We ran PBE0@PBE on Cd₂ZnS₂Se (112̄0) (space group P3m1) (film thickness 8.3 Å) and found that its ionization energy is 6.92 eV.
We ran HSE06 hybrid DFT on the (010) surface plane of SnHfS₃ (tin hafnium sulfide) (space group Pnma) (film thickness 5.5 Å) and found that its ionization energy is 6.28 eV.